formula	symmetry	case	method	result
(101)-oriented AgAl2In4Li5Te12 surface	C2	-	DFT (r2SCAN)	surface energy 0.34 J/m2
CoFe2Ni	Pmmm	-	DFT (r2SCAN)	largest atomic moment 3.10 μB; magnetisation 2.20 T; size of the spin polarisation at Fermi level 69 %; lead of parallel spins over the best other order 17 meV per magnetic atom
GeSbTe3	Pc	-	hybrid DFT (HSE06)	calculated least direct gap 1.79 eV; density 5.02 g/cm³; energy above competing phases 35 meV/atom
BiCuO2	C2/c	temperature: 300	Boltzmann equation in PET-MAD, on a structure that the potential relaxed and DFT didn't	mean lattice thermal conductivity at 300 K by the Boltzmann equation in a learned potential 2.62 W/(m K); lattice thermal conductivity in its best direction at 300 K by the Boltzmann equation in a learned potential 4.10 W/(m K); lattice thermal conductivity in its worst direction at 300 K by the Boltzmann equation in a learned potential 0.84 W/(m K); ratio of the best direction's lattice thermal conductivity to the worst's at 300 K by the Boltzmann equation in a learned potential 4.89; mean lattice thermal conductivity with one isotope of each element at 300 K by the Boltzmann equation in a learned potential 2.63 W/(m K); mean width of the phonons, as a share of their frequency, at 300 K by the Boltzmann equation in a learned potential 3.20 %